{"formula": "ScZrN2", "sg": "R-3m, no. 166", "case": "spin-orbit: if heavy", "xc": "DFT (r2SCAN)", "phonon-limited resistivity at 300 K along the best direction [μΩ cm]": 13.16, "ratio of the highest to the lowest resistivity by direction": 1.07, "phonon-limited resistivity at 77 K by Ziman's formula in r2SCAN, with any correction for spin-orbit coupling [μΩ cm]": 0.74, "rise of the phonon-limited resistivity with temperature at 300 K in r2SCAN, with any correction for spin-orbit coupling [% per K]": 0.475, "Drude lifetime of the electrons at 300 K in r2SCAN, with any correction for spin-orbit coupling [fs]": 8.5, "plasma energy in r2SCAN, with any correction for spin-orbit coupling [eV]": 6.55}